DFT results

Task: estimate the GGA-PBE result for rhombohedral ordered Hf0.4Ti0.6N (R-3m).
Answer: volume 10.5 Å³/atom

Q: What does GGA-PBEsol give for La2TiScO6 (R-3)?
A: The net magnetic moment is 0.10 μB/atom.